First-principles data

hydroxylated monoclinic ZrO2(-111), with 4.5 bridging OH per nm², C atom (bonded to 2 C and N) of intact adsorbed aniline, coverage 0.75 per nm² by HSE06 ΔSCF on r2SCAN+rVV10 geometries (remark: its lab check passed, but had no case like this; a bond of the surface opens) → C 1s core-electron binding energy (CEBE) from the adsorbate-free substrate's vacuum level on a scale anchored to one measured line 290.67 eV
amorphous InGaZnO4 (cooled at 3 K/ps), Ga atom (bonded to 4 O; 3.62 Å from the defect) at an O vacancy holding one H (charge +1; as H on metal; the missing O was bonded to 3 In; nearest metals In at 1.9 Å, In at 2.2 Å, In at 2.3 Å, Ga at 2.9 Å and Ga at 3.5 Å) by r²SCAN (remark: such values missed their lab check; a learned potential made the glass; the sign means little, as η is near 1) → C_Q (e²qQ/h) of ⁷¹Ga -21.9 MHz, electric-field-gradient (EFG) asymmetry η 0.92